formula & symmetry & system & theory & remark & result \\
\hline
Bi$_2$InSbTe$_6$ & - & neutral antimony-on-tellurium antisite (next to 1 Bi and 2 In) in a sheet, 20-atom supercell & DFT-PBE & - & ionization energy 5.14 eV \\
InGaPAs(010) slab & Cm & slab thickness = 6.2 Å & PW91 & - & ionization energy 5.07 eV \\
In$_2$AlSb$_3$(11$\bar{2}$0) slab & P3m1 & slab thickness = 9.1 Å & HSE06@PBE & - & calculated E$_{gap}$ 1.26 eV \\
iridium (Ir) & - & neutral interstitial iridium, 27-atom supercell, referenced to the pure elements & PET-OMat-S (machine-learned potential) & - & formation energy E$_f$ 10.55 eV \\
2H Cu$_3$Al martensite(100) slab & - & slab thickness = 4.2 Å & DFT (r2SCAN) & - & average nearest-neighbor distance ⟨d$_{NN}$⟩ 2.550 Å; z$_{max}$ − z$_{min}$ of the slab's atomic positions 2.161 Å; minimum interatomic distance 2.545 Å \\
CaCuP(11$\bar{2}$0) slab & P6$_3$/mmc & slab thickness = 4.0 Å & rev-vdW-DF2 & doubtful: it includes the strain energy of another functional's geometry & surface energy γ 1.19 J/m2 \\
ordered NiGe$_{0.5}$Si$_{0.5}$(001) slab & P2$_1$ & slab thickness = 13.7 Å & DFT (LDA) & - & surface energy γ 1.02 J/m2 \\
ordered Mg$_{0.125}$Zn$_{0.875}$O & Pm & neutral oxygen vacancy (site 3 of 8), 32-atom supercell & DFT-PBE & - & mean radial displacement of the defect's first coordination shell (positive outward) -0.157 Å; largest displacement of a host atom 0.246 Å \\
InCo(110) slab & Pm$\bar{3}$m & slab thickness = 13.0 Å & DFT-PBEsol & - & surface energy γ 1.34 J/m2 \\
α-CsCl & Pm-3m & neutral Cl interstitial, 32-atom cell & DFT-PBEsol & - & largest displacement of a host atom 0.644 Å \\
ZrPtSe$_2$Te$_2$ & Pm & two-dimensional crystal, thickness 1 layer & PBE+D3(BJ) & - & average nearest-neighbor distance ⟨d$_{NN}$⟩ 2.622 Å; z$_{max}$ − z$_{min}$ of the atomic positions 3.517 Å; lattice parameter a 3.824 Å; lattice parameter b 6.353 Å \\
Al2PAs & P3m1 & neutral As vacancy (site 2 of 3), 48-atom cell, from the pure elements & DFT (r2SCAN) & - & formation energy E$_f$ 4.38 eV \\
ordered Al$_{0.5}$In$_{0.5}$ & R$\bar{3}$m & gallium on the indium site, 1 in every 16 substituted & PW91 & doubtful: it includes the strain energy of another functional's geometry & ΔE$_{sub}$ -0.19 eV \\
SiGe$_2$N$_4$(010) slab & P2$_1$/m & slab thickness = 7.6 Å & PBE0@PBE & - & calculated minimum direct band gap 3.032 eV \\
Fe$_2$PtPd(110) slab & Pmmm & slab thickness = 4.4 Å & DFT-PBE & - & surface energy γ 1.64 J/m2 \\
rocksalt nickel monohydride(001) slab & - & slab thickness = 11.2 Å & DFT-PBEsol & - & workfunction 4.94 eV \\